{"formula": "Mg₂Ru₅B₄", "sg": "Pbam, No. 55", "xc": "DFT (r2SCAN)", "smallest boron–boron separation d_min [Å]": 1.90, "closest Ru–B contact distance [Å]": 2.16, "closest Mg–Ru contact distance [Å]": 2.59}
{"formula": "LiTl₂CeBr₆", "sg": "P2₁/c, No. 14", "xc": "r2SCAN+U", "closest Li–Br contact distance [Å]": 2.74, "closest Ce–Br contact distance [Å]": 2.91, "closest Tl–Br contact distance [Å]": 3.33}
{"formula": "Rb₂CdP₂Se₆", "sg": "P2₁/c, No. 14", "xc": "r2SCAN+rVV10", "closest P–Se contact distance [Å]": 2.18, "closest Cd–Se contact distance [Å]": 2.78, "closest Rb–Se contact distance [Å]": 3.45}
{"formula": "Ca₄Zn₃In", "sg": "I4/mmm, No. 139", "xc": "DFT (r2SCAN)", "closest Ca–Zn contact distance [Å]": 3.18, "closest Ca–In contact distance [Å]": 3.24}
{"formula": "SrAgAuZn2", "sg": "Imm2", "xc": "DFT (r2SCAN)", "closest Au–Zn contact distance [Å]": 2.56, "closest Ag–Zn contact distance [Å]": 2.57, "smallest zinc–zinc separation d_min [Å]": 2.64, "closest Sr–Au contact distance [Å]": 3.28}
{"formula": "Cs₂Rb₃KCl₆", "sg": "C2/m, No. 12", "xc": "r2SCAN+rVV10", "closest K–Cl contact distance [Å]": 3.23, "closest Rb–Cl contact distance [Å]": 3.23, "closest Cs–Cl contact distance [Å]": 3.38}
{"formula": "TaNbO₄", "sg": "Cmmm, No. 65", "xc": "DFT (r2SCAN)", "closest Ta–O contact distance [Å]": 1.99, "closest Nb–O contact distance [Å]": 2.03}
{"formula": "Cs₂CuCrSe₄", "sg": "Fddd, No. 70", "xc": "r2SCAN+rVV10", "closest Cr–Se contact distance [Å]": 2.28, "closest Cu–Se contact distance [Å]": 2.39, "closest Cs–Se contact distance [Å]": 3.58}